At the PET-MAD-S 1.6 (machine-learned potential) level, Ba2LaCu3O7 (Pmmm) (+2% biaxial strain in the (001) plane, other dimensions held) shows an energy difference ΔE with respect to the unstrained lattice of 10.48 meV per atom and a ⟨σ_∥⟩ (tension positive) of 5.830 GPa.
According to PBEsol, InGaZnO4 (R3m) (-2% uniaxial strain along [11-20]) has an energy difference ΔE with respect to the unstrained lattice of 2.431 meV per atom and an applied uniaxial stress (σ > 0 for tension) of -3.262 GPa.
According to PET-OMAD-S (machine-learned potential), ZnSnO3 (R3c) (-0.75% uniaxial strain along [0001]) has an energy difference ΔE with respect to the unstrained lattice of 0.326 meV per atom and an applied uniaxial stress (σ > 0 for tension) of -1.248 GPa.
According to PET-OMat-S+D3(BJ) (machine-learned potential), Zn2SeTe (P3m1) (+1% biaxial strain in the (0001) plane) has an energy difference ΔE with respect to the unstrained lattice of 1.796 meV per atom and a ⟨σ_∥⟩ (tension positive) of 1.122 GPa.
At the PBE level, paraelectric hexagonal YMO (P6₃/mmc) (+2% equibiaxial strain in (101̄0)) (remark: doubtful: the cells may differ in a second way, such as a distortion that only some of them made, so their differences needn't come from the stated change) shows an energy difference ΔE with respect to the unstrained lattice of 1.613 meV per atom and a ⟨σ_∥⟩ (tension positive) of 3.697 GPa.
According to r²SCAN, Cu3TeS3Cl (R3m) (+1% biaxial strain in the (11-20) plane) has an energy difference ΔE with respect to the unstrained lattice of 1.355 meV per atom and a ⟨σ_∥⟩ (tension positive) of 1.070 GPa.
At the MACE-MPA-0 (machine-learned potential) level, Ba2SrTi3O9 (P3m1) (+1.5% biaxial strain in the (001) plane, other dimensions held) (remark: doubtful: the cells may differ in a second way, such as a distortion that only some of them made, so their differences needn't come from the stated change) shows an energy difference ΔE with respect to the unstrained lattice of 4.633 meV per atom and a ⟨σ_∥⟩ (tension positive) of 3.782 GPa.
According to PET-OMAD-S (machine-learned potential), orthorhombic NbWO₄ (Cmmm) (+0.75% uniaxial deformation along [100]) has an energy difference ΔE with respect to the unstrained lattice of 1.232 meV per atom and an applied uniaxial stress (σ > 0 for tension) of 4.581 GPa.
At the LDA level, a 2D sheet of molybdenum(IV) sulfide (uniaxial ε = +1% along the shortest lattice translation) shows an energy difference ΔE with respect to the unstrained lattice of 1.217 meV per atom and a 2D uniaxial stress σ (positive in tension) of 1.354 N/m.
At the PBEsol level, tetragonal ordered CdS₀.₄Se₀.₄Te₀.₂ (I4̄m2) (+1.5% equibiaxial strain in (100)) shows an energy difference ΔE with respect to the unstrained lattice of 2.767 meV per atom and a ⟨σ_∥⟩ (tension positive) of 1.195 GPa.
According to PET-OMAD-S (machine-learned potential), a 2D sheet of indium monoselenide (uniaxial strain of +2.4% in the sheet plane, transverse to the shortest primitive vector, no Poisson relaxation) has an energy difference ΔE with respect to the unstrained lattice of 3.064 meV per atom and a 2D uniaxial stress σ (positive in tension) of 1.155 N/m.
At the r²SCAN level, a sheet of ZrSnSe4 (-0.75% biaxial strain in its plane) shows an energy difference ΔE with respect to the unstrained lattice of 1.277 meV per atom and an avg. in-plane σ_2D (tension > 0) of -0.605 N/m.